Computed values

Calculations on single-layer WSe2/AuIn2 (111) with r2SCAN+rVV10 yield an ideal work of separation (unrelaxed) of 0.394 J m⁻², an interface distance d of 3.00 Å, a WF of the contact of 4.21 eV and a vacuum-level shift ΔE_vac upon sheet adsorption of 0.0557 eV.